crystal; symmetry; measured; theory; result
Cs4NaLiGa2Cl12; R3m; -; DFT-PBEsol; "density 3.494 g/cm³; mean distance to the nearest neighbour 2.644 Å; lattice constant a 7.183 Å; lattice constant c 35.94 Å; mean distance from Li to its 6 nearest neighbours 2.567 Å; mean distance from Na to its 6 nearest neighbours 2.701 Å"
intermetallic Ni6Al2In7; R3; -; DFT-PBE; "density 7.717 g/cm³; mean distance to the nearest neighbour 2.563 Å; lattice constant a 7.590 Å; lattice constant c 15.65 Å; mean distance from In to its 6 nearest neighbours 2.710 Å; mean distance from Al to its 6 nearest neighbours 2.692 Å"
Sr6AlGaN6 (strontium aluminum gallium nitride); P-6; -; DFT-PBE; "density 4.296 g/cm³; mean distance to the nearest neighbour 2.175 Å; lattice constant a 7.631 Å; lattice constant c 5.415 Å; mean distance from Ga to its 3 nearest neighbours 1.926 Å; mean distance from Al to its 3 nearest neighbours 1.864 Å"
YInV2O8 (yttrium indium vanadium oxide); I-4; -; DFT-PBEsol; "density 5.318 g/cm³; mean distance to the nearest neighbour 1.822 Å; lattice constant a 4.958 Å; lattice constant c 11.02 Å; mean distance from Y to its 8 nearest neighbours 2.332 Å; mean distance from In to its 8 nearest neighbours 2.297 Å"
Al2InGaTe3Se; Immm; -; DFT-r2SCAN; "density 5.757 g/cm³; mean distance to the nearest neighbour 2.842 Å; lattice constant a 5.844 Å; lattice constant b 5.906 Å; lattice constant c 11.70 Å; mean distance from In to its 6 nearest neighbours 2.951 Å"
Co2Ta3Nb3S12 (cobalt tantalum niobium sulfide); P321; -; DFT-PBEsol; "density 6.881 g/cm³; mean distance to the nearest neighbour 2.332 Å; lattice constant a 5.676 Å; lattice constant c 11.46 Å; mean distance from Ta to its 6 nearest neighbours 2.459 Å; mean distance from Nb to its 6 nearest neighbours 2.462 Å"
Al4In2WO12 (aluminum indium tungsten oxide); P1; -; DFT-r2SCAN; "density 6.006 g/cm³; mean distance to the nearest neighbour 1.860 Å; lattice constant a 5.679 Å; lattice constant b 5.774 Å; lattice constant c 6.204 Å; mean distance from Al to its 6 nearest neighbours 2.003 Å"
InAlSe2 (indium aluminum selenide); Cm; -; PBE+D3(BJ); "density 5.213 g/cm³; mean distance to the nearest neighbour 2.566 Å; lattice constant a 11.37 Å; lattice constant b 3.941 Å; β of the conventional cell 110.3 °; mean distance from Al to its 4 nearest neighbours 2.550 Å"
intermetallic Na4MgInPb2; P-6m2; -; DFT-PBE; "density 4.378 g/cm³; mean distance to the nearest neighbour 3.197 Å; mean distance from Mg to its 3 nearest neighbours 3.040 Å; mean distance from In to its 3 nearest neighbours 3.040 Å"
Sr4Pd8As4BiSbP2; I4mm; -; DFT-r2SCAN; "density 7.639 g/cm³; mean distance to the nearest neighbour 2.683 Å; lattice constant a 6.249 Å; lattice constant c 21.09 Å; mean distance from Sb to its 5 nearest neighbours 2.675 Å; mean distance from Bi to its 5 nearest neighbours 2.782 Å"
SiGe3O8; P3m1; -; DFT-PBEsol; "density 2.608 g/cm³; mean distance to the nearest neighbour 1.671 Å; lattice constant a 5.517 Å; lattice constant c 9.033 Å; mean distance from Si to its 4 nearest neighbours 1.620 Å; mean distance from Ge to its 4 nearest neighbours 1.715 Å"
ZnAlGaSe4 (zinc aluminum gallium selenide); I-4; -; DFT-PBE; "density 4.543 g/cm³; mean distance to the nearest neighbour 2.441 Å; lattice constant a 5.620 Å; lattice constant c 11.06 Å; mean distance from Al to its 4 nearest neighbours 2.428 Å; mean distance from Ga to its 4 nearest neighbours 2.453 Å"
Ge3Sn2SiN8; R-3m; -; DFT-PBE; "density 6.401 g/cm³; mean distance to the nearest neighbour 1.986 Å; lattice constant a 6.032 Å; lattice constant c 14.71 Å; mean distance from Si to its 4 nearest neighbours 1.951 Å; mean distance from Sn to its 4 nearest neighbours 2.070 Å"
spinel CdAl2Se4; -; "density 5.13 g/cm³ (spinel, calculated from X-ray cell; phase made at 4.5 GPa and 400 C), a = 10.77 Å (spinel, high-pressure phase, made at 4.5 GPa and 400 C)"; DFT (LDA); "density 5.173 g/cm³; mean distance to the nearest neighbour 2.553 Å; lattice constant a 10.74 Å; mean distance from Se to its 4 nearest neighbours 2.556 Å"
In2GaAlAs4 (indium gallium aluminum arsenide); Cm; -; DFT-PBEsol; "density 5.109 g/cm³; mean distance to the nearest neighbour 2.499 Å; lattice constant a 13.81 Å; lattice constant b 4.160 Å; lattice constant c 7.196 Å; β of the conventional cell 100.1 °"
Ti4CN3; Pm-3m; -; DFT-PBEsol; "density 5.409 g/cm³; mean distance to the nearest neighbour 2.112 Å; lattice constant a 4.224 Å; mean distance from N to its 6 nearest neighbours 2.112 Å; mean distance from C to its 6 nearest neighbours 2.112 Å"
SnSiC2; Cm; -; DFT-PBEsol; "density 5.528 g/cm³; mean distance to the nearest neighbour 1.953 Å; lattice constant a 5.735 Å; lattice constant b 9.916 Å; lattice constant c 5.414 Å; β of the conventional cell 90.03 °"
GeHfSiN4; Pm; -; DFT-PBEsol; "density 6.094 g/cm³; mean distance to the nearest neighbour 1.828 Å; lattice constant a 7.981 Å; lattice constant b 3.128 Å; lattice constant c 8.087 Å; β of the conventional cell 115.2 °"
Cu3TaSeS3; R3m; -; DFT-r2SCAN; "density 5.354 g/cm³; mean distance to the nearest neighbour 2.333 Å; lattice constant a 7.896 Å; lattice constant c 9.420 Å; mean distance from Se to its 4 nearest neighbours 2.474 Å; mean distance from S to its 4 nearest neighbours 2.335 Å"
WSnTeSe3; C2/m; -; DFT-r2SCAN; "density 6.526 g/cm³; mean distance to the nearest neighbour 2.609 Å; lattice constant a 13.09 Å; lattice constant b 8.542 Å; lattice constant c 7.012 Å; β of the conventional cell 120.0 °"
ilmenite NaBiO3; R-3; density 6.5 g/cm³ (given as relative density), a = 5.567, c = 15.989 Å (ilmenite, powder neutron diffraction); DFT-r2SCAN; "density 6.495 g/cm³; mean distance to the nearest neighbour 2.149 Å; lattice constant a 5.597 Å; lattice constant c 15.83 Å; mean distance from Bi to its 6 nearest neighbours 2.127 Å"
MgNiCr2O8 (magnesium nickel chromium oxide); C2/m; -; DFT-PBEsol; "density 3.780 g/cm³; mean distance to the nearest neighbour 1.707 Å; lattice constant a 8.194 Å; lattice constant b 5.459 Å; lattice constant c 6.186 Å; β of the conventional cell 90.26 °"
YLuSi2O7; C2; -; DFT-r2SCAN; "density 5.089 g/cm³; mean distance to the nearest neighbour 1.737 Å; lattice constant a 6.829 Å; lattice constant b 8.915 Å; lattice constant c 4.733 Å; β of the conventional cell 101.9 °"
RuCoPdNiSi8; Cm; -; DFT-PBEsol; "density 5.448 g/cm³; mean distance to the nearest neighbour 2.325 Å; lattice constant a 13.12 Å; lattice constant b 3.869 Å; lattice constant c 6.696 Å; β of the conventional cell 99.75 °"